Compound, Symmetry, Case, Theory, Remark, Result
gaseous ZnEt2(PMe3)⁺, -, "doublet, cation of: diethyl(trimethylphosphine)zinc", ωB97X-D3(BJ), -, highest Hirshfeld spin population on one ethyl ligand 0.78; Hirshfeld spin population on the PMe3 ligand 0.04
"short-circuited metal-insulator-metal stack of W(110), monoclinic P21/c Hf₀.₅Zr₀.₅O₂(001) and W(110)", -, "8 cation planes thick, ordered alloy, clamped to the polar phase's lattice, twofold axis a along the polar phase's long axis, bcc W strained to fit the film, abrupt single-domain model", r2SCAN+rVV10, not checked against measurements, strength of the electric field in the film perpendicular to its plane 0.0 MV/cm
θ-CuAl₂(110) (Al-term.) + 1 Cl(ads) per cell, -, "cut with its top layer 1.35 Å above the next (Al) layer, termination variant 1, 163 Å² surface cell", LAK + Boltzmann transport, the same calculation in r2SCAN missed its lab check on pure metals, "diffusivity of surface scattering, 1 - p (0 if perfectly specular) 0.488; resistivity size-effect coefficient per surface, Δρ × t, thick-film limit, average over current directions 6.56 μΩ cm nm; thickness-normalised excess resistivity Δρ·d for one surface of a thick film, current in the [001] direction 5.51 μΩ cm nm; thickness-normalised excess resistivity Δρ·d for one surface of a thick film, current in the [1-10] direction 7.61 μΩ cm nm; diffuse scattering cross-section per defect, σ_diff 15.8 Å²; resistivity-thickness product increment from surface defects, per unit areal density (1 nm⁻²), referenced to the clean surface 2.13 μΩ cm nm"
Ca₆Ag₁₆N, "Im-3m, cubic", r²SCAN geometry, LAK + Boltzmann transport with a constant mean free path, the same calculation in r2SCAN missed its lab check; the mean Hall coefficient's sign depends on the scattering that is assumed, initial slope dρ_H/dB of the ordinary Hall resistivity at 295 K (negative if electron-like) 9.44 ×10⁻¹⁰ m³/C
gaseous Fe(CO), -, name: carbonyliron, r2SCAN-D4//ωB97X-D3(BJ), not checked against measurements; a ground state's spin is unsure; the neutral has a lower form, vertical ionization potential 6.99 eV; VEA 0.74 eV; EA (adiabatic) 0.89 eV
amorphous In-Ga-Zn-O (In:Ga:Zn = 3:1:1), -, "In atom (bonded to 6 O at 2.12 to 2.40 Å), defect-free quenched configuration #4", LAK on r2SCAN geometries, "such values missed their lab check, which had only other elements; a learned potential made the glass", ¹¹⁵In quadrupolar coupling constant C_Q 204 MHz
H/Si(100)-(2×1) at one H per dimer atom, -, "reaction Si-H* + Si3H8 → Si-SiH2(SiH3)* + SiH4, surface cell area 1.18 nm²", ωB97M-V//r2SCAN+rVV10, r2SCAN+rVV10 missed its lab check on barriers, activation barrier relative to the adsorbed state 2.60 eV; E_TS − E(separated reactants) 1.98 eV
polar orthorhombic (Pca21) Hf0.5Zr0.5O2 with Pb on 3.12% of the cation sites and compensating vacancies on 1.56% of the O sites, -, "stress-free, one quasi-random Zr16Hf15PbO63 cell", r2SCAN+rVV10, -, volume per cation 33.69 Å3; mean polar shift of the anions from ideal fluorite positions 0.285 Å
"isolated slab of 6 cation layers cleaved from bulk α-Ga₂O₃ (corundum, R-3c) along the (01-12) plane", -, "indices based on a 5.0 × 5.0 × 13.4 Å unit cell, bare surfaces", r2SCAN+rVV10, not checked against measurements, "eff. coordination no., cation layer 1 from the surface, avg. of both faces 4.7; eff. coordination no., cation layer 2 from the surface, avg. of both faces 5.8; eff. coordination no., cation layer 3 from the surface, avg. of both faces 5.7"
B3-type GaN with Nd at 4.17% cation-site occupancy, -, "fully relaxed, single Ga₄₆Nd₂N₄₈ SQS", r2SCAN+rVV10, not checked against measurements, a-axis lattice parameter 4.529 Å
monoanion [MoO₃(C₆H₄NO₂)(H₂O)]⁻ in water solution, -, "distorted octahedral, singlet, ligand bound by 1 carboxyl O and 1 ring N; ligand, in any protonation state: picolinate", ωB97M-V/SMD//B3LYP-D4 with no outer waters, -, HOMO level -10.007 eV; lowest unoccupied molecular orbital (LUMO) energy (state may be diffuse) 0.048 eV; implicit solvation energy -334.4 kJ mol⁻¹; magnitude of the dipole moment with the center of mass as origin 15.59 D
reaction Ru(acac)3* → Ru(CH3C(O)CHC(CH2)O)(acac)2* + H* on Ru(0001) precovered with 5.0 O per nm², -, "1.59 nm² cell, acac: acetylacetonate", rev-vdW-DF2, this method missed its lab check on clean surfaces' barriers; any barrier to entering the layer is left out, "transition-state level on the energy profile, with the gas-phase reactant as zero -2.49 eV"
wurtzite ZnO, P63mc, "Cu on Zn's site, charge +1, spin 1, about C1 symmetry, nucleus: O with 1 Cu at 1.88 Å and 3 Zn at 2.00 to 2.05 Å, 1.88 Å from the atom with the most spin", PBEsol on HSE06 geometries, -, a_iso(¹⁷O) -9.57 MHz; ¹⁷O axial hyperfine parameter b with A∥ = a + 2b -9.45 MHz; eQV_zz/h at the ¹⁷O nucleus -1.96 MHz; net spin within the atom's Voronoi cell 0.172 electrons
α-cristobalite SiO2(101) with 4.9 single silanols per nm², -, "C atom (bonded to 2 H, O and C; one of 4 alike) of intact adsorbed Ti(OEt)4, coverage 0.61 per nm²", PBEsol ΔSCF on r2SCAN+rVV10 geometries, not checked against measurements, "core-level C 1s binding-energy shift (relative to C bonded to 2 H, O and C in gaseous Ti(OEt)4) -0.50 eV"
monoanion [Al(C₆H₅O₇)(OH)(H₂O)₂]⁻ in water solution, -, "octahedral, singlet, ligand bound by 1 alcohol OH and 2 carboxyl O, protonated at coordinated alcohol O; ligand, in any protonation state: citrate", ωB97M-V/SMD//B3LYP-D4 with 12 explicit outer waters, -, sum of IAO charges on the outer-shell water molecules -0.18 e
the gas-phase dissociative ionization e⁻ + SnEt3Cl → SnEt2Cl⁺ + C2H5 + 2 e⁻, -, -, r2SCAN-D4//ωB97X-D3(BJ), not checked against measurements, thermodynamic threshold (T = 0 K) 9.20 eV
second transition state in the aqueous cleavage of the Zr-O bond of Zr(OH)3-OZr(OH)3 (a cluster model of ZrO2) by HO2⁻ (keeping its O-O bond), -, "3 further explicit waters, etchant at 1 mol/L, a path on which the metal first binds the new group; at this point: H transfer", B3LYP-D4/C-PCM, -, Zr-O bond distance (bond to the leaving group) 2.045 Å; modulus of the imaginary frequency ω_i 591 cm-1
a-Al₂O₃ with an OH site density of 7.2 sites/nm², -, "reaction O-H* + GaMe3 → O-GaMe2* + CH4 (GaMe3 = trimethylgallium) at a full inhibitor layer of (dimethylamino)trimethylsilane (bound by SiMe3(NMe2) + H* → SiC3H9* + C2H7N; 2.7 per nm²), 1.11 nm² supercell, gas pressure 10 Pa", transition-state theory on ωB97M-V//r2SCAN+rVV10, not checked against measurements; one patch of a glass that a learned potential made; the slab has a lower form; with estimated vibrations, "log10 of the site-normalized net reaction rate in s⁻¹ at 150 °C, with competing channels neglected -6.4; log10 of the site-normalized net reaction rate in s⁻¹ at 250 °C, with competing channels neglected -5.6; log10 of the site-normalized net reaction rate in s⁻¹ at 350 °C, with competing channels neglected -5.0"
"thermal ALD of CoAl on Al/Co-terminated CoAl(110) from Co(acac)3, then Al(N(CH3)2)3, then H2", -, "doses: 10 Pa for 2 s then 100 Pa for 10 s then 100 Pa for 10 s, with 5 s purges, acac: acetylacetonate", a mean-field microkinetic model on optB88-vdW//rev-vdW-DF2 (worse than guessing on published processes), "this model missed its lab check; the model has no sink for the precursor's carbon, so any that stays limits growth; self-limited growth, off the film's composition, with solid Al2O3 favoured", net areal density of Al atoms added per cycle at 400 °C 3.8 atoms/nm²; net areal density of Co atoms added per cycle at 400 °C 0.43 atoms/nm²
gas-phase dissociative electron attachment e⁻ + SiMe2(nBu) → SiMe2 + nBu⁻, -, -, r2SCAN-D4//ωB97X-D3(BJ), not checked against measurements, thermodynamic threshold (T = 0 K) 2.82 eV
gaseous Ru(C6H6)(chd), -, "name: (benzene)(1,3-cyclohexadiene)ruthenium", ωB97X-D3(BJ), -, "Hirshfeld charge on Ru 0.32 e; Hirshfeld charge on the benzene ligand -0.03 e; Hirshfeld charge on the 1,3-cyclohexadiene ligand -0.29 e"
the product complex of the gas-phase ligand exchange TaI5 + Zn(C2H5)2 → Ta(C2H5)I4 + Zn(C2H5)I, -, singlet, r2SCAN-D4//ωB97X-D3(BJ), not checked against measurements, ΔH(298 K) relative to separated reactants -105.2 kJ mol⁻¹
isolated slab with 6 metal-atom layers built from bulk P21/c ZrO₂ in the (010) orientation, -, after adsorption of 3 H₂O per 27 Å² on each of the two surfaces, r2SCAN+rVV10, not checked against measurements, "eff. coordination no., cation layer 1 from the surface, avg. of both faces 6.8; eff. coordination no., cation layer 2 from the surface, avg. of both faces 6.7; eff. coordination no., cation layer 3 from the surface, avg. of both faces 6.7"
"Al–In pair (neutral atoms, isolated)", -, "ΔE = E_pair − ΣE_atom, lowest electronic state identified", scalar-relativistic LDA, not checked against measurements, energy relative to the separated atoms at R = 1.1 Å 66.55 eV; energy relative to the separated atoms at R = 1.2 Å 43.39 eV; energy relative to the separated atoms at R = 1.3 Å 28.80 eV; energy relative to the separated atoms at R = 1.4 Å 19.26 eV; energy relative to the separated atoms at R = 1.5 Å 12.80 eV; energy relative to the separated atoms at R = 1.6 Å 8.293 eV
"AlEt3 adsorbed on a free monolayer of MoS2, with one top S in 16 missing", -, "adsorbed without dissociation, 0.72/nm²", HSE06-D3//r2SCAN+rVV10, "not checked against measurements; counts from the monomer, though the vapour can be largely dimers", adsorption energy (negative if bound) -1.15 eV
gas-phase reaction Zn(dmp)2 → Zn(dmp) + dmp, -, dmp: 3-dimethylaminopropyl, PBE0-D3(BJ), not checked against measurements, "bond strength as the dissociation enthalpy at T = 298 K 309.8 kJ mol⁻¹; ΔrS(298 K, 1 bar) 233 J/(mol K)"
a free-standing (010) film of 6 cation layers cut from polar orthorhombic (Pca21) Hf0.5Zr0.5O2, -, "polar axis c, Hf and Zr in alternate planes, with 1 × (O replaced by 2 F) on each face per 27 Å² cell", one-shot HSE06 on r2SCAN+rVV10 orbitals and geometries, not checked against measurements; the k-mesh can miss a band edge, E_vac − E_CBM(bulk) averaged over both faces 3.88 eV
an adatom of Ti on free-standing monolayer 1T-HfS2, -, -, rev-vdW-DF2, such values missed their lab check, charge-state transition level (1−/2−) referenced to the VBM 1.55 eV; charge-state transition level (1−/2−) under the CBM -0.33 eV; (-1/-2) charge transition level relative to the vacuum level -4.97 eV
"Ti at the Σ11 STGB (boundary plane (113), tilt axis [1-10]) in fcc Ir", -, "substitutional (Ir replaced), solute loading 1.17 atoms per nm²", PBEsol + Landauer transport, the same calculation in r2SCAN missed its lab check on pure metals' clean boundaries; the solute hardly binds there; the solute's site lies off the boundary plane; may not be converged, solute contribution to the specific grain boundary resistance 0.081 fΩ m²; resistance–area product (RA) 0.360 fΩ m²; mean electron reflection probability 42.5 %; conductance per area from the Landauer formula 1.180 ×10¹⁵ S/m²
MoI adsorbed on the Mo(110) surface precovered with 8.0 × 10^14 O atoms/cm², -, supercell area of 1.12 nm², rev-vdW-DF2, "this method missed its lab check on clean surfaces; the layer rearranges into a higher form than its reference, and a lower one may exist; an adsorbed state may be short-lived", shift in adsorption energy vs. the clean surface (positive if weaker) 0.92 eV
antipolar Pbca ZrO₂ co-doped with 6.25% Y and 3.12% Si on the cation sublattice and charge-compensated by 1.56% vacancies on the O sublattice, -, "fully relaxed, single Zr₂₉Y₂SiO₆₃ SQS", r2SCAN+rVV10, -, volume per cation 33.90 Å3
beta-Si3N4, P63/m, "O on N's site next to a vacancy of N, charge +1, spin 1/2, on the N site with 3 Si at a mean 1.73 Å and the N site with 3 Si at a mean 1.74 Å, about Cs symmetry, nucleus: N with 3 Si at 1.75 to 1.77 Å, 3.89 Å from the atom with the most spin", r2SCAN on HSE06 geometries, this charge is never the stable one, C_Q(¹⁴N) -2.48 MHz; net spin within the atom's Voronoi cell 0.001 electrons